Calculated properties

bilayer of MoSiGeN4 (N-Si-N-Mo-N-Ge-N from the bottom) on MoSi2N4 midway between AbBcBbA BcCaCcB and AbBcBbA CaAbAaC stacking, site order bottom to top, uppercase = anion, coherently strained layers
functional: DFT-LDA
remark: not checked against measurements
energy relative to AbBcBbA BcCaCcB stacking: 10.60 meV per unit cell
vdW gap d_vdW (atomic plane to atomic plane): 3.102 Å
potential step (top vacuum minus bottom vacuum): -568.0 mV

bilayer of WSiGeN4 (N-Ge-N-W-N-Si-N from the bottom) on WSi2N4 midway between AbBcBbA BcCaCcB and AbBcBbA CaAbAaC stacking, site order bottom to top, uppercase = anion, coherently strained layers
functional: r2SCAN+rVV10
remark: not checked against measurements
energy relative to AbBcBbA BcCaCcB stacking: 16.02 meV per unit cell
vdW gap d_vdW (atomic plane to atomic plane): 3.013 Å
potential step (top vacuum minus bottom vacuum): 558.8 mV

parallel bilayer of MoSi2N4 with its upper layer shifted 1/6 of the cell's long diagonal from AbBcBbA AbBcBbA stacking, at -2% biaxial strain, sites lettered from the bottom, anions in capitals, AbBcBbA BcCaCcB is at 1/3
functional: r2SCAN+rVV10
remark: not checked against measurements
energy relative to AbBcBbA BcCaCcB stacking: 32.98 meV per unit cell
vdW gap d_vdW (atomic plane to atomic plane): 3.222 Å
potential step (top vacuum minus bottom vacuum): 21.6 mV

parallel bilayer of WSi2N4 with its upper layer shifted 5/12 of the cell's long diagonal from AbBcBbA AbBcBbA stacking, at -4% biaxial strain, sites lettered from the bottom, anions in capitals, AbBcBbA BcCaCcB is at 1/3
functional: r2SCAN+rVV10
remark: not checked against measurements
energy relative to AbBcBbA BcCaCcB stacking: 5.19 meV per unit cell
vdW gap d_vdW (atomic plane to atomic plane): 3.023 Å
potential step (top vacuum minus bottom vacuum): 56.8 mV

bilayer of MoSiGeN4 (N-Si-N-Mo-N-Ge-N from the bottom) midway between AbBcBbA BcCaCcB and AbBcBbA CaAbAaC stacking, stacking sequence read from the bottom up, capital letters denote anions
functional: HSE06-D3(BJ) on r2SCAN+rVV10 geometries
remark: not checked against measurements; sensitive to the layer spacing, which this method didn't relax
energy relative to AbBcBbA BcCaCcB stacking: 15.70 meV per unit cell